{"compound": "V_O + F near the interface of a-Al₂O₃ on a-InGaZn₄O₇", "system": "6.4 Å from interface 1 on the amorphous InGaZn₄O₇ side", "method": "HISS", "remark": "one site in one model; not checked against measurements", "F binding energy at fixed charge state q = +1 (free-atom reference, positive = bound) [eV]": 5.72, "F binding energy with EF at the conduction band edge of a-InGaZn₄O₇ (free-atom reference, positive = bound) [eV]": 4.61}
{"compound": "two-atom system of uncharged Si and Br in free space", "system": "lowest potential curve found, separated-atom asymptote set to zero", "method": "scalar-relativistic MP2", "remark": "not checked against measurements", "energy relative to the separated atoms at R = 0.5 Å [eV]": 1011.5, "energy relative to the separated atoms at R = 0.6 Å [eV]": 573.1, "energy relative to the separated atoms at R = 0.7 Å [eV]": 335.2, "energy relative to the separated atoms at R = 0.8 Å [eV]": 209.3, "energy relative to the separated atoms at R = 0.9 Å [eV]": 137.7, "energy relative to the separated atoms at R = 1 Å [eV]": 93.09}
{"compound": "clean Si(001)-2×1", "system": "reaction C (second layer) + Si (top layer) → C (top layer) + Si (second layer) (direct exchange between the top two layers; the two bonded atoms swap places directly, with no adatom or vacancy to help), 2.36 nm² cell", "method": "transition-state theory on HSE06-D3(BJ)//r²SCAN+rVV10", "remark": "not checked against measurements; a bare dimer is flat rather than buckled in some state; a structure isn't fully relaxed; its electronic state is in doubt", "log10 k (s⁻¹) for barrier crossing starting from an intermediate, 400 °C": -0.9, "log10 k (s⁻¹) for barrier crossing starting from an intermediate, 600 °C": 2.4, "log10 k (s⁻¹) for barrier crossing starting from an intermediate, 800 °C": 4.4, "log10 k (s⁻¹) for barrier crossing starting from an intermediate, 1000 °C": 5.8}
{"compound": "aqueous-phase scission of the silicon–oxygen bond in Si(OSiH₃)₂(OCH₃)-OSiH₃ (a molecular model for SiO₂) by the F⁻ ion", "system": "3 extra explicit H2O, [etchant] = 1 M, associative pathway", "method": "PBE0-D3(BJ)/SMD//B3LYP-D4", "remark": "this method missed its lab check; in ωB97M-V/SMD it lies below a neighboring minimum, so is no barrier from that side", "ΔG of TS1 for Si-F bond formation at 25 °C with respect to the separate reactants [kJ/mol]": 50.7}
{"compound": "gaseous RuCl3(OH)⁻", "system": "anion of: trichloro(hydroxo)ruthenium", "method": "ωB97M-V//ωB97X-D3(BJ)", "lowest-energy spin multiplicity": 4}
{"compound": "m-HfO₂", "system": "mercury substituting for hafnium, charge -2, atom: Hf with 7 O at 1.95 to 2.32 Å, 3.9 Å from the defect", "method": "HSE06 ΔSCF on r²SCAN geometries", "remark": "such values missed their lab check, which had only other elements; the frozen core may make Hf's shifts 10 to 20% too large", "Hf 4f binding energy shift with respect to the pristine bulk [eV]": -0.60}
{"compound": "CHCCHCHC* → CHCHC* + CHC* on the N-terminated ε-TaN(101̄1) surface", "method": "harmonic transition-state theory on optB88-vdW//rev-vdW-DF2", "remark": "the same calculation in rev-vdW-DF2 missed its lab check on barriers; the barrier may be far too high, as the path may not begin at the reactant's lowest pose", "log10(kf/s⁻¹) at 200 °C": -1.4, "log10(kf/s⁻¹) at 300 °C": 1.1, "log10(kf/s⁻¹) at 400 °C": 2.9, "log10 of the site-normalized backward rate constant in s⁻¹ at unit coverages, 300 °C": 0.1}
{"compound": "α-Al2O3", "space_group": "R-3c", "system": "Mg on Al's site", "method": "r²SCAN with HSE06 band edges + a polaron self-interaction correction", "remark": "the host's gap may be too narrow; this method missed its lab check", "E(0/1-) - E_VBM [eV]": 1.59, "E_CBM - E(0/1-) [eV]": 6.52, "experiment": "Al2O3 (sapphire, R-3c): defect level above the valence band 0.7 eV (single crystal, for Mg, 220 to 300 K, acceptor, thermal energy to free trapped hole, compensated crystals after UV excitation, thermal recombination kinetics)"}
{"compound": "the reaction SiCl3CH2CHCH2* → CH2CHCH2* + SiCl3* on Si-terminated IrSi(011) (axes b < a < c)", "method": "rev-vdW-DF2", "C–Si distance in the transition state, breaking bond [angstrom]": 2.60, "abs(ν_imag) at the TS, rigid slab [1/cm]": 217, "Bader charge on the adsorbate in the transition state (net) [e]": -1.08, "change in forward activation energy on including zero-point energy [eV]": -0.06}
{"compound": "GaAs", "space_group": "F4̄3m", "system": "Ga-site Mn at the 30° As-core Shockley partial, Burgers vector 1/6⟨112⟩, line along ⟨110⟩, glide plane (111), core structure: glide set, with its core atoms paired along the line, one defect per 16.0 Å of line", "method": "dielectric-dependent r²SCAN hybrid on r²SCAN geometries", "remark": "the same calculation in r2SCAN missed its lab check in Si; includes the potential of a charged line, which depends on the cell", "defect–dislocation interaction energy at defect charge q = -1, with attraction counted as positive [eV]": 0.55}
{"compound": "amorphous Ga2O3", "system": "O atom (bonded to 3 Ga; 1.52 Å from the defect) at interstitial H (charge +1; as a hydroxyl; nearest metals Ga at 2.2 Å, Ga at 2.3 Å, Ga at 2.6 Å, Ga at 2.9 Å and Ga at 2.9 Å)", "method": "r2SCAN", "remark": "such values missed their lab check; a learned potential made the glass; includes a lasting rearrangement of the glass", "C_Q(¹⁷O) [MHz]": 4.64, "EFG asymmetry parameter η": 0.38}
{"compound": "transition state in the aqueous cleavage of the Si-Ge bond of SiH2(GeH3)-GeH3 (a cluster model of SiGe) by HF with H3O⁺", "system": "3 further explicit waters, etchant at 1 mol/L, its parts already together, direct path with no adduct; at this point: Si-F forms, Si-Ge breaks and 3 H transfers", "method": "B3LYP-D4/C-PCM", "Si-Ge bond distance (bond to the leaving group) [angstrom]": 2.862, "absolute value of the imaginary frequency [1/cm]": 64, "silicon–fluorine separation along the forming bond [angstrom]": 1.741, "angle of the bond being formed to the leaving-group bond [deg]": 170}
{"compound": "aniline adsorbed on amorphous SiO2 with 4.1 Si-CH3 per nm²", "system": "not dissociated, surface concentration 0.69E14 cm-2", "method": "RPA+rSE@PBEsol//r²SCAN+rVV10", "remark": "not checked against measurements; one small patch, and a learned potential made the glass", "ΔE_ads (negative means binding) [eV]": -0.75}
{"compound": "V-substituted 2H-MoS₂ (P63/mmc, 2% of Mo replaced, N_V = 3.7×10²⁰ cm⁻³)", "system": "layered crystal in bulk form, neutral dopant superlattice, r2SCAN+rVV10 cell parameters of the undoped host, SOC excluded", "method": "LAK on r²SCAN+rVV10 geometries", "remark": "not checked against measurements", "Fermi level position below the valence band maximum [eV]": 0.221, "conduction band edge energy measured from the Fermi level [eV]": 1.269}
{"compound": "wurtzite AlN", "system": "nitrogen self-interstitial, charge +1, spin 1, about Cs symmetry, nucleus: Al with 4 N at 1.84 to 1.89 Å, 1.89 Å from the atom with the most spin, mean of 2 alike", "method": "HSE06", "²⁷Al nuclear quadrupole coupling constant (NQCC) [MHz]": 13.2, "EFG asymmetry parameter η": 0.18, "Voronoi atomic spin population ρ [electrons]": 0.026, "site-projected net spin of s character (PAW sphere) [electrons]": 0.005, "PAW-sphere p spin population of the atom [electrons]": 0.013, "d-orbital spin population in the atom's PAW sphere [electrons]": 0.010}
{"compound": "TiN(111), with a full layer of O in the places of the next N, and H on one O in three", "system": "Si atom (in C6H19N2Si, which has no bond to the surface; bonded to 2 N and 2 C) of reacted SiMe2(NMe2)2 (turned into C6H19N2Si (with H from the slab, with no bond to the surface)), coverage 1.08 per nm²", "method": "r²SCAN ΔSCF on r²SCAN+rVV10 geometries", "remark": "not checked against measurements; an idealized termination; other products may be lower; the hole is probably overscreened in this small cell; a charge-transfer final state, so the main line may lie higher", "core-level Si 2p3/2 binding-energy shift (relative to Si bonded to 2 N and 2 C in gaseous SiMe2(NMe2)2, after adding the adsorbate-free surface's work function) [eV]": 0.92, "final-state (screening) part of the Si 2p3/2 shift (relative to Si bonded to 2 N and 2 C in gaseous SiMe2(NMe2)2, after adding the adsorbate-free surface's work function) [eV]": -1.14}
{"compound": "the gas-phase dissociative ionization e⁻ + Ge(OH)(hfac) → Ge(hfac) + OH⁺ + 2 e⁻", "system": "hfac: hexafluoroacetylacetonato", "method": "ωB97M-V//ωB97X-D3(BJ)", "remark": "not checked against measurements", "thermodynamic threshold (T = 0 K) [eV]": 16.78}
{"compound": "the gas-phase dissociative electron attachment e⁻ + HfCl3(SMe) → HfCl2(SMe)⁻ + Cl", "method": "r²SCAN-D4//ωB97X-D3(BJ)", "remark": "not checked against measurements; a ground state's spin is unsure", "thermodynamic threshold (T = 0 K) [eV]": 4.44}
{"compound": "the gas-phase dissociation SnCl(NH2)2⁺ → SnCl(NH2) + NH2⁺", "method": "ωB97M-V//ωB97X-D3(BJ)", "remark": "not checked against measurements", "dissociation energy (T = 0 K) [eV]": 5.02}
{"compound": "amorphous In-Ga-Zn-O (In:Ga:Zn = 1:4:1)", "system": "O atom (neighbours Ga at 1.85 Å (which has 4 O), Ga at 1.86 Å (4 O), Ga at 1.97 Å (5 O)), non-defective cell, melt-quench realization 2", "method": "HSE06 ΔSCF on r²SCAN geometries", "remark": "not checked against measurements; a learned potential made the glass", "ΔEB(O 1s) with respect to the pristine-film O average [eV]": 0.19}
{"compound": "aqueous cleavage of the Si-O bond of Si(OH)3-OAs(OH)2 (a cluster model of arsenic-doped oxide) by F⁻", "system": "3 extra explicit H2O, [etchant] = 1 M, associative pathway", "method": "LC-ωPBE-D3(BJ)/SMD//B3LYP-D4", "remark": "this method missed its lab check; the change with temperature is unreliable", "log10 of the per-bond transition state theory rate in s⁻¹ at 80 °C in 1 M etchant": 3.8}
{"compound": "amorphous In-Ga-Zn-O (In:Ga:Zn = 4:2:3)", "system": "Ga atom (neighbours O at 1.82, 1.83, 1.84 and 1.89 Å; nearest metal Ga at 3.04 Å), non-defective cell, melt-quench realization 4", "method": "LAK ΔSCF on r²SCAN geometries", "remark": "not checked against measurements; a learned potential made the glass", "ΔEB(Ga 2p) with respect to the pristine-film Ga average [eV]": -0.13}
{"compound": "amorphous Ta₂O₅ film surface with an areal OH density of 4.7/nm²", "system": "reaction Hf(NMe2)4 → HfC8H24N4(H2)* (in which the surface's O-H bond parts, with what it took from the surface in brackets; Hf(NMe2)4 = tetrakis(dimethylamido)hafnium) at a full inhibitor layer of bis(dimethylamino)dimethylsilane (bound by SiMe2(NMe2)2 + H* → SiC4H12N* + C2H7N; 3.1 per nm²), less one molecule per cell,, surface cell area 1.27 nm²", "method": "ωB97M-V//r²SCAN+rVV10", "remark": "not checked against measurements; a lower path may exist; from a constrained structure, not a true saddle; one patch of a glass that a learned potential made; the slab has a lower form", "ETS relative to the separated reactants [eV]": -0.31, "activation barrier relative to the adsorbed state [eV]": 0.72}
{"compound": "InGaZnO4", "space_group": "P2/m", "system": "W on Ga's site, with its cations ordered, in its lowest form at each charge", "method": "r2SCAN", "remark": "the supercell may bias an open shell's anisotropy; not checked against measurements", "strain derivative of the defect formation energy, dE_f/dε, for biaxial tension in the (001) plane, q = +1, EF at the VBM [meV/%]": 24, "strain sensitivity of the charged-state formation energy at the VBM, q = +1, uniaxial tensile stress along [100], signed per unit tensile strain [meV/%]": 7}
{"compound": "O atom occupying a grain-boundary interstice in hcp Ru, asymmetric 70° boundary, (10 6̄ 4̄ 1)/(8 6̄ 2̄ 9̄)", "system": "stability rank 1 (of 137 sites, from the most stable down) by ML interatomic potential, 0.99 solute atoms per nm² of area", "method": "r2SCAN", "remark": "not checked against measurements", "solute energy relative to that at its most favourable site in bulk Ru (negative values indicate a segregation tendency) [eV]": -2.60}
{"compound": "hydrogen-passivated Si₀.₅Ge₀.₅(100)-2×1 surface with a single H bonded to every dimer atom", "system": "etch step (*Ge)(*GeH)(*Si)SiF + HF(g) + H2O(g) → (*Ge)(*GeH)SiF2 + *SiH + H2O(g) (HF breaking the Si-Si back bond, with H2O as the proton's relay), target Si bound before the step to F at 1.61 Å, another Si at 2.36 Å and two Ge neighbours at 2.40 and 2.46 Å, 2.36 Å bond severed, in-plane cell area 1.22 nm²", "method": "transition-state theory on HSE06-D3(BJ)//r²SCAN+rVV10 with a ωB97M-V cluster correction", "remark": "r2SCAN+rVV10 missed its lab check on barriers; one random arrangement of the alloy", "log₁₀ of the surface reaction rate constant k (s⁻¹) from the adsorbed state at 25 °C": -9.7, "log₁₀ of the surface reaction rate constant k (s⁻¹) from the adsorbed state at 250 °C": -0.8, "log₁₀ of the surface reaction rate constant k (s⁻¹) from the adsorbed state at 600 °C": 3.8}
{"compound": "MgO(100) (initially clean) + 5.7 HF(ads) per nm²", "system": "1.41 nm² supercell", "method": "r²SCAN+rVV10", "remark": "a rebuilt layer, which a real surface needn't reach", "Bader charge before modification (mean), lifted surface O bonded to 1 added H [e]": -1.74, "final mean Bader charge on lifted surface O with 1 bonds to added H [e]": -1.46, "mean intact O–Mg back-bond length prior to modification for a raised surface O atom that binds 1 added H [angstrom]": 2.098, "⟨d(O–Mg)⟩ after modification (unbroken back bonds, lifted surface O bound to 1 added H) [angstrom]": 2.018}
{"compound": "two-atom system of uncharged Be and Lu in free space", "system": "different orbitals for different spins, lowest state found", "method": "scalar-relativistic r²SCAN", "⟨S²⟩ at 0.15 Å": 8.76, "⟨S²⟩ at 0.2 Å": 8.76, "⟨S²⟩ at 0.25 Å": 8.76, "⟨S²⟩ at 0.3 Å": 8.75, "⟨S²⟩ at 0.35 Å": 3.77, "⟨S²⟩ at 0.4 Å": 0.89}
{"compound": "beta-Si₃N₄", "system": "magnesium substituting for silicon", "method": "DD-RSH-CAM", "spectral width of the emission at T = 300 K (e⁻ capture, initial q = -1) [eV]": 0.75}
{"compound": "4H-SiC with SiO₂ films on its polar faces (model 3)", "system": "C atom (bonded to 1 F at 1.43 Å and 3 Si at 1.89 to 1.91 Å; bonded to the added F; 0.7 Å into the 4H-SiC from the interface at the C face (000-1) of 4H-SiC) at a C dangling bond (backed by three Si) with added F (charge 0; at the interface at the C face (000-1) of 4H-SiC) in a stack", "method": "r²SCAN ΔSCF on HSE06 geometries", "remark": "atoms' shifts narrowly missed their lab check; one small model of the interface", "C 1s core-level shift (CLS) referenced to the same atom in the defect-free cell [eV]": 1.73}
{"compound": "non-crystalline In-Ga oxide of metal composition In:Ga = 1:5", "system": "H atom (neighbours Ga at 1.75 Å (which has 3 O); nearest O at 2.58 and 2.80 Å; H at 0.936 Å) at an O vacancy holding two H (charge +1; as H2; the missing O was bonded to 1 In and 2 Ga; nearest metals Ga at 1.9 Å, Ga at 2.2 Å, In at 2.4 Å, Ga at 3.3 Å and Ga at 3.6 Å)", "method": "r2SCAN", "remark": "not checked against measurements; a learned potential made the glass; this form is never the stable one in HSE06", "¹H isotropic hyperfine coupling constant [MHz]": 177, "A_min(¹H) (hyperfine principal value of smallest magnitude) [MHz]": 158, "principal value of A(¹H) with the second-largest magnitude [MHz]": 158, "¹H A-tensor principal value (largest by absolute value) [MHz]": 216}
{"compound": "thermal ALD of Rh on Rh(111) from RhCp(CO)2, then NH3, then H2", "system": "doses: 10 Pa for 2 s then 100 Pa for 10 s then 100 Pa for 10 s, with 5 s purges", "method": "a mean-field microkinetic model on rev-vdW-DF2 (worse than guessing on published processes)", "remark": "this model missed its lab check; the model has no sink for the precursor's carbon, so any that stays limits growth; self-limited growth", "net Rh deposition per ALD cycle at 100 °C [atoms/nm²]": 0.27, "net Rh deposition per ALD cycle at 300 °C [atoms/nm²]": 6.8, "net Rh deposition per ALD cycle at 400 °C [atoms/nm²]": 4.4}